At the PBEsol on r²SCAN geometries level, beryllium diffusion by exchange with a vacancy in HfN (space group Fm-3m) (N sublattice, paired with V_N, rich limits at the elemental references or the onset of spontaneous vacancy formation, other compounds not considered) (remark: the same calculation in r2SCAN missed its lab check; diffusion in real samples may be far faster) shows an activation energy of diffusion with equilibrium vacancies, Hf-rich of 3.77 eV and an activation energy of diffusion with equilibrium vacancies, N-rich of 5.66 eV.